Computed values

As1 Fe1 Ge1 (#31) by DFT-r2SCAN → largest local moment 2.01 μB, magnetization 0.00 T, absolute value of the spin polarization at E_F 0.00 %, energetic preference for ferromagnetism over the lowest-lying alternative ordering -100 meV per magnetic atom
CuZr2N3 (R3m), (01-15) surface by DFT-r2SCAN (remark: may be polar) → surface formation energy 1.2 J/m²
AlSiSe (R-3m), reaction: release_Se by the RPA on a reaction (on r2SCAN's orbitals) → ΔE (RPA) for Se(s) loss 1.95 eV per Se atom
Ru3AlSb4 (P2/m) by r2SCAN+rVV10 → mean atomic volume 19 Å³/atom